disodium disulfate (Na₂S₂O₇) [C2] by PBE → ΔEf -1.6 eV per atom; vs expt.: Na2S2O7 (P-1): formation enthalpy = -1925.1 kJ/mol (298 K)
Rb₂AsTe₃ [P1̄] by r2SCAN+rVV10 → ΔEf -0.7 eV per atom
NaAu₃Si [R3̄m] by r²SCAN → ΔEf -0.2 eV per atom
CuTiSbTe₂ [P3̄m1] by r2SCAN+D4 → ΔEf -0.4 eV per atom